Calculated properties

HSE predicts that the magnesium titanium oxide MgTi2O4 (space group I41/a, #88) has a calculated minimum vertical gap between the valence and conduction bands of 1.78 eV. HSE gives ZrTeS (space group C2/m, #12) a calculated minimum vertical gap between the valence and conduction bands of 0.69 eV, a calculated band gap with SOC of 0.13 eV and a calculated smallest same-k valence-to-conduction gap with SOC of 0.59 eV. HSE predicts that the rubidium barium osmium oxide RbBa2OsO5 (space group Immm, #71) has a calculated minimum vertical gap between the valence and conduction bands of 2.59 eV. HSE gives the rubidium silver zinc fluoride Rb2AgZnF6 (space group I4/mmm, #139) a calculated minimum vertical gap between the valence and conduction bands of 2.33 eV. r2SCAN+rVV10 predicts that Cs6BrF5 (space group C2/m, #12) has a calculated minimum vertical gap between the valence and conduction bands of 5.48 eV. HSE gives the cesium aluminum titanium oxide Cs3AlTi2O7 (space group C2/c, #15) a calculated minimum vertical gap between the valence and conduction bands of 6.03 eV and a calculated band gap with SOC of 5.91 eV. HSE gives RbPbPO4 (space group P21/m, #11) a calculated minimum vertical gap between the valence and conduction bands of 4.87 eV, a calculated band gap with SOC of 4.60 eV and a calculated smallest same-k valence-to-conduction gap with SOC of 4.61 eV. r2SCAN+rVV10 predicts that C8H12CuN2O8S2 (space group P21/c, #14) has a calculated minimum vertical gap between the valence and conduction bands of 2.07 eV. r²SCAN predicts that the cesium cadmium scandium fluoride CsCdScF6 (space group Imma, #74) has a calculated minimum vertical gap between the valence and conduction bands of 5.40 eV. HSE predicts that USb2S6 (space group C2/m) has a calculated minimum vertical gap between the valence and conduction bands of 1.38 eV, a calculated band gap with SOC of 0.83 eV and a calculated smallest same-k valence-to-conduction gap with SOC of 1.13 eV. HSE gives Mn3O4F2 (space group C2/m) a calculated minimum vertical gap between the valence and conduction bands of 2.00 eV. HSE gives PuCl2F (space group R3m) a calculated minimum vertical gap between the valence and conduction bands of 3.40 eV. HSE gives the gadolinium scandium oxide GdScO2 (space group R-3m, #166) a calculated minimum vertical gap between the valence and conduction bands of 0.84 eV. HSE predicts that the cesium silver neptunium sulfide CsAgNpS3 (space group Cmcm, #63) has a calculated minimum vertical gap between the valence and conduction bands of 2.04 eV. r²SCAN gives WFeSn (space group F-43m) a calculated minimum vertical gap between the valence and conduction bands of 1.15 eV and a calculated band gap with SOC of 0.39 eV. HSE predicts that the gadolinium bismuth oxide Gd3BiO3 (space group C2/m, #12) has a calculated minimum vertical gap between the valence and conduction bands of 0.88 eV. HSE predicts that the chromium titanium oxide Cr2Ti7O17 (space group P-1, #2) has a calculated minimum vertical gap between the valence and conduction bands of 2.84 eV. HSE gives NaCuZrSeS2 (space group Cmcm) a calculated minimum vertical gap between the valence and conduction bands of 1.10 eV and a calculated band gap with SOC of 1.10 eV. HSE gives EuBi2O4Cl (space group P4/mmm) a calculated minimum vertical gap between the valence and conduction bands of 2.34 eV. HSE gives CsCe(CO3)2 (space group C2/c, #15) a calculated minimum vertical gap between the valence and conduction bands of 4.44 eV. HSE predicts that Ba2ZrGeO6 (space group Fm-3m, #225) has a calculated minimum vertical gap between the valence and conduction bands of 5.65 eV and a calculated band gap with SOC of 5.59 eV. HSE gives the silver scandium iodide AgScI4 (space group P2/m, #10) a calculated minimum vertical gap between the valence and conduction bands of 1.87 eV, a calculated band gap with SOC of 1.78 eV and a calculated smallest same-k valence-to-conduction gap with SOC of 1.78 eV. HSE predicts that the lithium cerium telluride Li3CeTe3 (space group R-3, #148) has a calculated minimum vertical gap between the valence and conduction bands of 3.03 eV. HSE gives K2Na2IrO4 (space group P21/c) a calculated minimum vertical gap between the valence and conduction bands of 2.56 eV. HSE gives the potassium lithium rhenium bromide KLiReBr6 (space group P-31c, #163) a calculated minimum vertical gap between the valence and conduction bands of 2.89 eV. HSE gives the rubidium mercury zinc fluoride RbHgZnF6 (space group C2/m, #12) a calculated minimum vertical gap between the valence and conduction bands of 0.44 eV. HSE predicts that Y2Ag2Te3S (space group Cm, #8) has a calculated minimum vertical gap between the valence and conduction bands of 1.15 eV, a calculated band gap with SOC of 1.08 eV and a calculated smallest same-k valence-to-conduction gap with SOC of 1.08 eV. HSE gives the thallium calcium plutonium bromide TlCa2PuBr8 (space group P2/m, #10) a calculated minimum vertical gap between the valence and conduction bands of 2.65 eV. HSE predicts that K9Sm3Si12O32F2 (space group P-1, #2) (remark: 4f levels left out) has a calculated minimum vertical gap between the valence and conduction bands of 6.33 eV. HSE gives NaGdHgF6 (space group P3) a calculated minimum vertical gap between the valence and conduction bands of 5.58 eV and a calculated band gap with SOC of 5.18 eV. r²SCAN gives the potassium zinc fluoride K4ZnF6 (space group R-3c, #167) a calculated minimum vertical gap between the valence and conduction bands of 5.81 eV. r2SCAN+rVV10 predicts that C26H28Cl2CuN4Se4 (space group P-1, #2) has a calculated minimum vertical gap between the valence and conduction bands of 1.48 eV.